DFT results

Fe11Si (Cmmm, No. 65); SevenNet-0 (machine-learned potential); average volume per atom 12 Å3/atom
Mg3ErTe4 (Cmmm); PET-OMat-S (machine-learned potential); E_f -0.9 eV atom⁻¹
Ti3TaMn4 (Fmmm, No. 69); r²SCAN+rVV10; DOS near EF (about ±0.4 eV) 1.071 states/eV per atom; total-energy difference E − E(ordered Pmmm) -4.326 meV per atom
C28H15N5 (P-1, No. 2), 2 GPa; DFT (LDA); DOS near EF (about ±0.4 eV) 0.089 states/eV per atom
PbMgSn3Se2Te3 (Amm2, No. 38), biaxial ε∥ = -1%, (001) plane; DFT-HSE06; calculated VBM–CBM gap 0.5 eV
ZrSi5N8 (F-43m, No. 216); SevenNet-0+D3(BJ) (machine-learned potential); lowest optical phonon frequency at Γ (imaginary shown as negative) 204.1 1/cm
NaBrF (I4/mmm, No. 139), cell parameters taken from NaClF; SCAN; hole effective mass (harmonic mean over directions) 1.000 m₀
ordered In0.6Al0.4As (C2/m, No. 12); DFT-r2SCAN; E_f -0.2 eV atom⁻¹
InScBi (P4/nmm, No. 129), cell parameters taken from MgScBi; DFT-PBEsol; DOS near EF (about ±0.2 eV) 0.871 states/eV per atom
Ba6Bi3N2 (I4/mmm, No. 139); DFT-HSE06 (remark: doubtful: it relaxed to a cell whose proportions differ from the given one's by over 8%); average volume per atom 38 Å3/atom
disodium acetylide (NaC) (P-6m2, No. 187); PET-OMat-S (machine-learned potential); total-energy difference E − E_I41/acd 2138 meV per atom
Mn4FeRu3Ni4Ga4 (P-43m), +1.5% uniaxial strain along [111]; r²SCAN+rVV10; net spin moment 1.0 μ_B/atom